DFT results

At the DFT-PBEsol level, Li2HgSiSSe3 (Cm) shows a min. optical phonon freq. at Γ (imag. as negative) of 40.38 cm-1, an average ε_∞ of 6.660 and a directionally averaged long-wavelength refractive index of 2.581. At the PET-OMAD-S (machine-learned potential) level, TiZn2Sn (P4/mmm) shows a volume per atom of 16 Å^3/atom. According to WC, A15 Cr3Pt has an electronic DOS in a window of about ±0.2 eV centered on the Fermi energy of 1.494 states/eV per atom. According to DFT-PBEsol, MgY3C (Pm-3m) (+3% strain applied along the [110] axis) (remark: without LO-TO splitting) has an ω_max(Γ) of 317 cm-1. According to DFT-r2SCAN, MoPtNi2 (I-4m2) has a formation energy per atom of -0.2 eV/atom. According to DFT-r2SCAN, SrCdSn2O6 (R3) has a ρ_calc of 6.890 g/cm³, a mean nearest-neighbour distance of 2.110 Å, a length of lattice vector a of 5.644 Å, a lattice parameter c of 13.98 Å and an average of the 6 shortest interatomic distances from the Sr site of 2.613 Å. According to r2SCAN+D3(BJ), Hf2Te3Se (Cm) has an avg. distance from Se to its 3 NNs of 2.669 Å and an avg. distance from Te to its 3 NNs of 2.881 Å. According to DFT (LDA), Mg2CdZn3Te6 (P3m1) has a formation energy per atom of -0.5 eV/atom. According to DSH, Y2AlInBr8 (P-1) has a calculated min. direct gap of 3.267 eV. According to DFT (LDA), W3TiN4 (Pm) (remark: doubtful: it includes the strain energy of another functional's geometry) has a formation energy per atom of -0.8 eV/atom. According to HISS, Y2Zr2Ir4AlGa (C222) has a volume per atom of 20 Å^3/atom. At the r2SCAN+rVV10 level, Mo3S3Se2Te (P3m1) (remark: without LO-TO splitting) shows an ω_max(Γ) of 390 cm-1. At the DFT-HSE06 level, MgCdZn2Se4 (Pmm2) shows a calculated E_gap of 2.3 eV. According to optB88-vdW, HfZr3CN3 (P3m1) has a formation energy per atom of -1.7 eV/atom. According to DFT (LDA), NbIO4F2 (P1) has a hole conductivity effective mass (directional harmonic mean) of 1.460 m_0. At the HSE06+D3(BJ) level, Y4O4I3Br (Cm) shows a calculated E_gap of 3.1 eV. At the DFT-r2SCAN level, Mg2BeHg3Te6 (P3m1) shows a min. optical phonon freq. at Γ (imag. as negative) of 15.70 cm-1 and a lattice thermal conductivity perpendicular to the c axis at 300 K of 0.929 W m⁻¹ K⁻¹. According to DFT-PBEsol, MgIr2In (P4/mmm) has an orientation-averaged ρλ product of 11.69 10⁻¹⁶ Ω m², an ab-plane ρ × λ of 11.98 10⁻¹⁶ Ω m², a (ρλ)_c of 11.13 10⁻¹⁶ Ω m², a ν (Hill average) of 0.293, an aggregate compressional wave velocity V_P of 4.653 km/s and a polycrystalline shear wave velocity of 2.518 km/s. According to BLYP, Ti6Ga2C (Fm-3m) has an electronic DOS in a window of about ±0.2 eV centered on the Fermi energy of 1.510 states/eV per atom and a largest atomic spin magnetic moment of 0.000 μB. According to SOGGA11, CsRbOsO2F4 (Cm) ((001) in-plane biaxial strain of +3%) has a strain energy of 3.172 meV per atom and a mean in-plane stress (negative in compression) of 0.991 GPa. At the r2SCAN+D3(BJ) level, LiAgSe (P63/mmc) shows a calculated min. direct gap of 0.295 eV. At the DFT-r2SCAN level, CuNiZn2 (P4/mmm) shows a formation energy per atom of -0.2 eV/atom. At the AM05 level, CaBeSbH (P3m1) shows a formation energy per atom of -0.5 eV/atom. According to vdW-DF2, WAlO4 (Cmmm) (-4.5% strain applied along the [001] axis) (remark: without LO-TO splitting) has an ω_max(Γ) of 830 cm-1. At the DFT-HSE06 level, Ti4PAsBiSb (P2/m) (+3% biaxial strain in (001), no Poisson relaxation) shows an electronic DOS in a window of about ±0.2 eV centered on the Fermi energy of 0.414 states/eV per atom, a strain energy of 25.24 meV per atom and a mean in-plane stress (negative in compression) of 6.735 GPa. According to DFT-HSE06, V3C2N (Immm) (+1.5% biaxial strain in (001), no Poisson relaxation) has a min. optical phonon freq. at Γ (imag. as negative) of -184.9 cm-1. At the r2SCAN+D4 level, Ba4Mg2Sb3As (Cm) shows a calculated E_gap of 1.0 eV. At the DFT-r2SCAN level, CaSnO2 (Pmmn) shows an electron effective mass m* of 0.41 m_0. At the RPA@r2SCAN level, NaGaAsH (P3m1) shows a formation energy per atom of -0.4 eV/atom. According to DFT-PBEsol, BaAgZn2Ga (Imm2) (at 1 GPa) has an electronic DOS in a window of about ±0.2 eV centered on the Fermi energy of 0.496 states/eV per atom. According to PET-MAD-S 1.6 (machine-learned potential), CaTlAlS4 (Cmcm) has a volume per atom of 25 Å^3/atom. At the DFT-HSE06 level, Ti2InC MAX phase shows a volume per atom of 15 Å^3/atom.